Simulation summary

Task: estimate the DFT-LDA result for SrCu2O2 [#141] (+0.8% uniaxial strain along [110]).
Answer: E(ε) − E(0) 0.175 meV atom⁻¹ and tension-positive uniaxial stress 0.518 GPa

Q: What does r2SCAN meta-GGA give for NaAg2Cl3 [#139]?
A: The E_f is -1.13 eV/atom.